compound, symmetry, functional, modulus of rigidity [GPa], Young modulus [GPa]
Ir2MnTi, Fm-3m, DFT (r2SCAN), 105, 274